DFT results

Pd10CdNi (space group C2/m) by HSE06 → D(E) averaged from about 0.4 eV below to about 0.4 eV above E_F 0.563 states/eV per atom, DOS spin polarization near E_F -48.99 %, maximum local spin moment 1.599 μ_B, mixing enthalpy with respect to C2/m Pd5Ni and C2/m Pd5Cd -2.843 meV per atom
NiRhSi2 (space group P4mm), substitutional germanium impurity at the silicon site (next to 4 Ni, 2 Rh and 4 Si), 1 out of 16 by PBEsol → D(E) averaged from about 0.4 eV below to about 0.4 eV above E_F 0.387 states/eV per atom